Cu4IrHf [F-43m, #216] was studied in r2SCAN, where its electron-phonon coupling constant λ equals 0.372 and its electrons' mean free path at 300 K equals 3.657 nm.
Ru7Ti [Fmm2, #42] was studied in r2SCAN, where its electron-phonon coupling constant λ equals 0.671 and its electrons' mean free path at 300 K equals 3.762 nm.
IrPt3 [Cmmm] was studied in PBEsol, where its electron-phonon coupling constant λ equals 0.514 and its electrons' mean free path at 300 K equals 4.227 nm.
Within r2SCAN, CuAuIrTi [Pmmm, #47] (in the TiIrRhCu lattice) is found to have an electron-phonon coupling constant λ of 0.338 and an electrons' mean free path at 300 K of 5.944 nm.
Al3Ag [Cmcm, #63] was studied in PBEsol, where its electron-phonon coupling constant λ equals 0.512 and its electrons' mean free path at 300 K equals 11.25 nm.
Within r2SCAN, IrO2 [P42/mnm] (-2.4% biaxial strain in the (110) plane) is found to have an electron-phonon coupling constant λ of 0.171 and an electrons' mean free path at 300 K of 15.77 nm.
Within r2SCAN, Al3Ni5 [Cmmm, #65] is found to have an electron-phonon coupling constant λ of 0.141 and an electrons' mean free path at 300 K of 14.40 nm.
NiLa2Si3 [Pmm2, #25] (in the Sr2NiSi3 lattice) was studied in PBEsol, where its electron-phonon coupling constant λ equals 0.457 and its electrons' mean free path at 300 K equals 3.904 nm.
Within r2SCAN, AlCu4Zr [F-43m, #216] is found to have an electron-phonon coupling constant λ of 0.462 and an electrons' mean free path at 300 K of 3.984 nm.
MoNbTa [Imma, #74] (in the ZrNbMo lattice) was studied in PBEsol, where its electron-phonon coupling constant λ equals 0.326 and its electrons' mean free path at 300 K equals 8.343 nm.
Within r2SCAN, LiAg2Ge [Fm-3m] is found to have an electron-phonon coupling constant λ of 0.527 and an electrons' mean free path at 300 K of 9.185 nm.
Within r2SCAN, Zr2Hf2CN3 [Pmmm, #47] is found to have an electron-phonon coupling constant λ of 0.659 and an electrons' mean free path at 300 K of 6.261 nm.
Within r2SCAN, CuSbSe [Pmn21, #31] is found to have an electron-phonon coupling constant λ of 0.692 and an electrons' mean free path at 300 K of 5.055 nm.
CaLaRh2 [Fm-3m] was studied in r2SCAN, where its electron-phonon coupling constant λ equals 0.264 and its electrons' mean free path at 300 K equals 10.39 nm.
Within PBEsol, SnIrNb6 [Pm-3, #200] (remark: doubtful) is found to have an electron-phonon coupling constant λ of 1.279 and an electrons' mean free path at 300 K of 1.201 nm.
Hf4CN3 [Pm-3m, #221] was studied in PBEsol, where its electron-phonon coupling constant λ equals 0.546 and its electrons' mean free path at 300 K equals 7.472 nm.